Calculated properties

compound	case	theory	remark	result
BP (F-43m) with Be on 3.12% of the B sites (1.3×10²¹ cm⁻³)	periodic array of neutral dopants, at the undoped r2SCAN lattice, no spin-orbit coupling	LAK on r2SCAN geometries	not checked against measurements	E_VBM − E_F of the pure host at equal hole concentration with a homogeneous compensating background charge 0.359 eV
F-43m AlAs host with magnesium incorporated at 1.56% of the aluminum lattice positions (3.4×10²⁰ cm⁻³)	periodically repeated neutral dopants, lattice constants fixed at the undoped r2SCAN values, no SOC	TASK on r2SCAN geometries	not checked against measurements	E_VBM − E_F of the pure host at equal hole concentration with a homogeneous compensating background charge 0.091 eV
F-43m InAs host with calcium incorporated at 3.12% of the indium lattice positions (5.6×10²⁰ cm⁻³)	ordered neutral dopants, r2SCAN+rVV10 lattice parameters of the pristine host, spin-orbit coupling neglected	HSE06 on r2SCAN geometries	not checked against measurements	E_VBM − E_F 0.171 eV; Fermi level position below the conduction band minimum 0.642 eV
S-site-doped 2H-WS₂ (P63/mmc) with an atomic ratio Sb/(S + Sb) of 1% (3.7×10²⁰ cm⁻³)	periodically doped bulk layered solid, neutral dopants, cell held at the pristine r2SCAN+rVV10 size and shape, no spin-orbit interaction	LAK on r2SCAN+rVV10 geometries	not checked against measurements	E_VBM − E_F of the pure host at equal hole concentration with a homogeneous compensating background charge 0.277 eV
CdTe (F-43m) with Na on 6.25% of the Cd sites (9.0×10²⁰ cm⁻³)	periodic array of neutral dopants, at the undoped r2SCAN+rVV10 lattice, no spin-orbit coupling	r²SCAN	not checked against measurements	E_VBM − E_F of the pure host at equal hole concentration with a homogeneous compensating background charge 0.196 eV
F-43m CdTe host with copper incorporated at 3.12% of the cadmium lattice positions (4.5×10²⁰ cm⁻³)	ordered neutral dopants, r2SCAN+rVV10 lattice parameters of the pristine host, spin-orbit coupling neglected	TASK on r2SCAN geometries	not checked against measurements	Fermi level depth below the valence band maximum (undoped host, rigid-band approximation, same hole concentration) 0.127 eV; g(E_F) of the undoped host in the rigid-band model at equal hole concentration 5.4e+21 per eV per cm³
F-43m AlSb host with beryllium incorporated at 3.12% of the aluminum lattice positions (5.4×10²⁰ cm⁻³)	ordered neutral dopants, r2SCAN+rVV10 lattice parameters of the pristine host, spin-orbit coupling neglected	TASK on r2SCAN geometries	not checked against measurements	E_VBM − E_F 0.179 eV; Fermi level position below the conduction band minimum 2.237 eV
F-43m BP host with silicon incorporated at 1.56% of the phosphorus lattice positions (6.7×10²⁰ cm⁻³)	periodically repeated neutral dopants, lattice constants fixed at the undoped r2SCAN values, no SOC	r²SCAN	not checked against measurements	E_VBM − E_F 0.217 eV; Fermi level position below the conduction band minimum 1.557 eV
F-43m CdTe host with lithium incorporated at 6.25% of the cadmium lattice positions (9.0×10²⁰ cm⁻³)	ordered neutral dopants, r2SCAN+rVV10 lattice parameters of the pristine host, spin-orbit coupling neglected	LAK on r2SCAN geometries	not checked against measurements	E_VBM − E_F 0.185 eV; Fermi level position below the conduction band minimum 1.723 eV
W-site-doped 2H-WSe₂ (P63/mmc) with an atomic ratio Ti/(W + Ti) of 4.17% (6.7×10²⁰ cm⁻³)	periodically doped bulk layered solid, neutral dopants, cell held at the pristine r2SCAN+rVV10 size and shape, no spin-orbit interaction	r2SCAN on r2SCAN+rVV10 geometries	not checked against measurements	Fermi level depth below the valence band maximum (undoped host, rigid-band approximation, same hole concentration) 0.391 eV; g(E_F) of the undoped host in the rigid-band model at equal hole concentration 8.7e+21 per eV per cm³
F-43m CdTe host with copper incorporated at 6.25% of the cadmium lattice positions (9.0×10²⁰ cm⁻³)	ordered neutral dopants, r2SCAN+rVV10 lattice parameters of the pristine host, spin-orbit coupling neglected	TASK on r2SCAN geometries	not checked against measurements	E_VBM − E_F 0.138 eV; Fermi level position below the conduction band minimum 1.955 eV
F-43m InAs host with manganese incorporated at 3.12% of the indium lattice positions (5.6×10²⁰ cm⁻³)	ordered neutral dopants, r2SCAN+rVV10 lattice parameters of the pristine host, spin-orbit coupling neglected	LAK on r2SCAN geometries	not checked against measurements	E_VBM − E_F 0.106 eV; Fermi level position below the conduction band minimum 0.717 eV
4H-SiC (P63mc) with Be on 2.78% of the Si sites (1.3×10²¹ cm⁻³)	periodic array of neutral dopants, site beside 4 C (hexagonal), at the undoped r2SCAN lattice, site symmetry 3m, no spin-orbit coupling	r²SCAN	not checked against measurements; another form is close in energy, and other methods may prefer it	Fermi level depth below the valence band maximum (undoped host, rigid-band approximation, same hole concentration) 0.310 eV; g(E_F) of the undoped host in the rigid-band model at equal hole concentration 1.4e+22 per eV per cm³
InAlP₂ (P-4m2) doped with beryllium to 3.4×10²⁰ cm⁻³ (3.12% of the aluminum sites)	atomically ordered alloy, neutral dopants on a regular lattice, r2SCAN cell of the dopant-free crystal, SOC off	TASK on r2SCAN geometries	not checked against measurements	E_VBM − E_F of the pure host at equal hole concentration with a homogeneous compensating background charge 0.155 eV
Mo-site-doped 2H-MoS₂ (P63/mmc) with an atomic ratio Nb/(Mo + Nb) of 3.12% (5.8×10²⁰ cm⁻³)	periodically doped bulk layered solid, neutral dopants, cell held at the pristine r2SCAN+rVV10 size and shape, no spin-orbit interaction	TASK on r2SCAN+rVV10 geometries	not checked against measurements	Fermi level depth below the valence band maximum (undoped host, rigid-band approximation, same hole concentration) 0.335 eV; g(E_F) of the undoped host in the rigid-band model at equal hole concentration 2.8e+21 per eV per cm³